First-principles data

crystal & space group & functional & result \\
\hline
LaPt2Zn & R-3m & r2SCAN & lanthanum 5d occupation number per atom 2.1; mean energy of the filled lanthanum 5d states measured from the Fermi level -2.77 eV; lanthanum 4f occupation number per atom 0.2; mean energy of the filled lanthanum 4f states measured from the Fermi level -2.13 eV; platinum 5d occupation number per atom 9.1; mean energy of the filled platinum 5d states measured from the Fermi level -3.06 eV \\
tetragonal Hg$_2$AgYF$_8$ & I422, tetragonal & r2SCAN & energy above the convex hull 24 meV per atom; E$_{coh}$ 3.72 eV per atom; mass density 7.23 g/cm^3; energy of formation including the spin-orbit interaction -2.463 eV per atom \\
hexagonal TiAs & P6$_3$/mmc, hexagonal & r2SCAN & shear modulus 79.4 GPa; Young's modulus (Y) 197 GPa; negative ratio of transverse to axial strain 0.24; mass density 5.90 g/cm^3; bulk modulus of elasticity 127 GPa; universal anisotropy index (5G_V/G$_R$ + K$_V$/K$_R$ − 6) 0.63 \\
spinel Zr$_3$N$_4$ & - & r2SCAN shifted to the HSE06 gap & direct contribution to the absorption coefficient at 589 nm 0.92 per μm; limiting efficiency of a 0.5-micrometre-thick solar cell based on the direct absorption spectrum 16.6 % \\
hexagonal NbKS$_2$ & P6$_3$/mmc, hexagonal & r2SCAN & average partial charge on potassium by Bader partitioning 0.77 e; average partial charge on niobium by Bader partitioning 1.55 e; average partial charge on sulfur by Bader partitioning -1.16 e \\
hexagonal Gd$_2$O$_2$Se & P6$_3$/mmc, hexagonal & r2SCAN shifted to the HSE06 gap & refractive index at 589 nm (E ⊥ c) 2.33; refractive index at 589 nm for light polarized along c 2.38 \\
trigonal Al$_3$Y$_9$N$_2$ & P$\bar{3}$m1, trigonal & r2SCAN & EFG V$_{zz}$ (N) 0.02 ×10²¹ V/m² \\
Sr4GaSn3 & Pmm2 & r2SCAN & R(450 nm) 44 %; R(550 nm) 46 %; R(633 nm) 42 %; R(650 nm) 41 % \\
rhombohedral Sn$_2$MnZnO$_6$ & R3, rhombohedral & r2SCAN+U & C$_{11}$ 298 GPa; C$_{12}$ 150 GPa; C$_{13}$ 97.8 GPa; C$_{33}$ 209 GPa; C$_{44}$ 35.3 GPa; C$_{14}$ 14.7 GPa \\
triclinic PuAuO$_5$ & P$\bar{1}$, triclinic & r2SCAN & enthalpy of formation -1.4 eV per atom \\
tetragonal GaNi$_6$As & P4/mmm, tetragonal & r2SCAN & nickel 3d occupation number per atom 8.9; mean energy of the filled nickel 3d states measured from the Fermi level -1.98 eV; gallium 4s occupation number per atom 1.3; mean energy of the filled gallium 4s states measured from the Fermi level -7.57 eV; gallium 4p occupation number per atom 2.5; mean energy of the filled gallium 4p states measured from the Fermi level -4.39 eV \\
rhombohedral ZnCeN$_2$ & R$\bar{3}$m, rhombohedral & r2SCAN & enthalpy of formation -0.9 eV per atom \\
monoclinic WTl$_2$CsCl$_8$ & P2/m, monoclinic & r2SCAN+U+rVV10 & nearest-neighbour W–Cl distance 2.30 Å; nearest-neighbour Tl–Cl distance 2.89 Å; nearest-neighbour Cs–Cl distance 3.50 Å \\
YBi2SbO8 & Cmmm & r2SCAN & colour parameter L* 47; CIE a* -4; b* value -4; CIE 1976 a,b chroma 5 \\
monoclinic MoCuRbBr$_6$ & C2, monoclinic & r2SCAN+U+rVV10 & hole effective mass along the a axis 7.3 m₀; b-axis hole mass m$_h$,b 50 m₀ \\
CrNbS5 & P21/m & r2SCAN+rVV10 & C$_{46}$ -10.8 GPa \\